Computed values

Q: What does PBEsol give for Nb$_6$NiPt in Pm$\bar{3}$?
A: The lowest zone-center optical phonon frequency (negative if imaginary) is 93.61 cm⁻¹.

Q: What does vdW-DF3-opt1 give for Na$_2$PdClBr$_3$ in Amm2?
A: The E$_{form}$ is -1.28 eV/atom.

Q: What does mBEEF give for HfSnS4 in P3m1 (-0.75% biaxial strain in the (0001) plane)?
A: The calculated band gap is 1.62 eV.

Q: What does SevenNet-l3i5 (machine-learned potential) give for AgLaCoAl$_2$ in P4/mmm?
A: The lowest zone-center optical phonon frequency (negative if imaginary) is -118.4 cm⁻¹.

Task: estimate the r2SCAN result for HfRhCuSi$_2$ in I$\bar{4}$m2.
Answer: E$_{form}$ -0.70 eV/atom

Q: What does PBEsol give for Ba$_2$AlGeP in P2$_1$/m?
A: The average volume per atom is 29.4 A^3/atom.

Task: estimate the BEEF-vdW result for Ra$_2$YSbO$_6$ in Fm$\bar{3}$m (remark: without LO-TO splitting).
Answer: highest Γ-point phonon frequency 683 cm⁻¹

Q: What does LDA give for IrSiS in P2$_1$/c (remark: doubtful: it includes the strain energy of another functional's geometry)?
A: The E$_{form}$ is -0.79 eV/atom.

Q: What does HSE06 give for Ba$_2$Mg$_4$P$_2$SbAs in I4mm?
A: The calculated band gap is 1.61 eV.

Q: What does PBEsol give for VFePt$_2$ in P4/mmm (remark: doubtful)?
A: The E$_{form}$ is -0.43 eV/atom.

Q: What does vdW-DF-cx give for HfZr3Ti2N6 in P-3m1 (remark: doubtful: it includes the strain energy of another functional's geometry)?
A: The E$_{form}$ is -2.17 eV/atom.

Q: What does PET-OMat-S (machine-learned potential) give for Sn4SSeTe2 in R-3m?
A: The average volume per atom is 29.4 A^3/atom.

Q: What does PBEsol give for SrZrO2S in P4mm?
A: The B$_0$ is 94 GPa.

Task: estimate the PBEsol result for Sr$_2$Na$_2$NiO$_2$Se$_2$ in I4/mmm.
Answer: B$_0$ 63 GPa

Task: estimate the rVV10 result for Cd$_2$Al$_2$Se$_5$ in P$\bar{3}$m1.
Answer: elastic stiffness constant C$_{44}$ 12.19 GPa and Poisson's ratio (Hill) 0.309

Q: What does SOGGA11 give for Ta$_3$MoN$_4$ in P$\bar{6}$m2?
A: The calculated band gap is 0.00 eV.

Q: What does OFR2 give for MgSc$_3$Ru$_2$ in P4/mmm?
A: The average volume per atom is 18.6 A^3/atom.

Task: estimate the PBEsol result for CaSnSeO$_6$ in P312.
Answer: elastic stiffness constant C$_{13}$ 53.63 GPa, elastic stiffness constant C$_{33}$ 118.1 GPa, elastic stiffness constant C$_{44}$ 43.32 GPa, Poisson's ratio (Hill) 0.288, polycrystalline longitudinal sound velocity 6.063 km s⁻¹ and polycrystalline shear wave velocity 3.311 km s⁻¹

Task: estimate the PBEsol result for Mg3ZnS2Te2 in Pmm2.
Answer: low-frequency dielectric constant 8.6

Task: estimate the r2SCAN result for SrPtO$_3$ in P6$_3$22.
Answer: calculated band gap 2.40 eV

Q: What does r2SCAN give for MgScTiCSn in Pmmm?
A: The average volume per atom is 16.8 A^3/atom.

Task: estimate the PBEsol result for Ca2CdWO6 in R3.
Answer: elastic stiffness constant C$_{33}$ 138.1 GPa, elastic stiffness constant C$_{44}$ 39.43 GPa, Poisson's ratio (Hill) 0.335, polycrystalline longitudinal sound velocity 5.403 km s⁻¹, polycrystalline shear wave velocity 2.691 km s⁻¹ and Debye temperature derived from elastic moduli 382.3 K

Task: estimate the PBEsol result for K$_2$CdGeS$_4$ in C2.
Answer: average volume per atom 26.4 A^3/atom

Q: What does HSE06 give for Sr$_2$PdPtH$_8$ in C2/m?
A: The calculated band gap is 2.41 eV.

Q: What does r2SCAN give for Cs$_4$KClI$_4$ in Immm?
A: The average volume per atom is 53.4 A^3/atom.

Q: What does PBEsol give for Ca$_2$Ge (dicalcium germanide) in Fm$\bar{3}$m (-1.5% biaxial strain in the (001) plane)?
A: The E$_{strained}$ − E$_{unstrained}$ is 4.027 meV per atom and the direction-averaged in-plane stress σ$_{ip}$ (positive for tension) is -1.451 GPa.

Task: estimate the N12-SX result for SrCd$_2$O$_3$ in P$\bar{3}$m1.
Answer: calculated lowest direct band-gap energy E$_{dir}$ 2.223 eV

Q: What does r2SCAN give for Mg$_2$CdZnO$_4$ in P$\bar{4}$m2?
A: The lattice constant a is 3.308 Å, the unit cell dimension c is 9.391 Å, the crystallographic density D$_x$ is 4.692 g/cm3, the ⟨d$_{NN}$⟩ is 2.002 Å, the shortest Mg nearest-neighbour distance is 1.972 Å and the distance from Mg to its farthest first-shell neighbor is 1.972 Å.

Q: What does MACE-MPA-0 (machine-learned potential) give for BaIrRhO6 in P312?
A: The E$_{form}$ is -1.43 eV/atom.

Task: estimate the PET-OMat-S+D3(BJ) (machine-learned potential) result for In$_2$Al$_4$Se$_3$S$_3$ in Cm.
Answer: E$_{form}$ -0.69 eV/atom

Task: estimate the HSE06 result for CaPd$_2$Zn$_2$ in I4/mmm.
Answer: average DOS within approximately ±0.2 eV of the Fermi level 0.296 states/eV per atom

Task: estimate the PBEsol+DMFT result for sulvanite-type copper vanadium telluride.
Answer: maximum PM-phase persistent d-shell moment 0.032 μ_B and maximum equal-time d-shell moment 1.890 μ_B